[LAK] Ni₁₀SnSb (C2/m, no. 12): computed VBM–CBM gap = 0.00 eV
[DFT-PBEsol] WRuAl₂ (Amm2, no. 38), on the lattice of WRuIr2: computed VBM–CBM gap = 0.00 eV
[GW (G0W0@r2SCAN)] YSc2InN4 (P4mm), +0.75% biaxial strain in the (001) plane: computed VBM–CBM gap = 1.41 eV
[hybrid DFT (HSE06)] TiNb₃Al₄ (Pm, no. 6): computed VBM–CBM gap = 0.00 eV